According to Meep, on PBEsol, In3Se2S2 in C2/m (gap: HSE06) has a mask's best-focus shift between two pitches of 8.8 nm and a dense-line contrast of the mask of 93.9 %.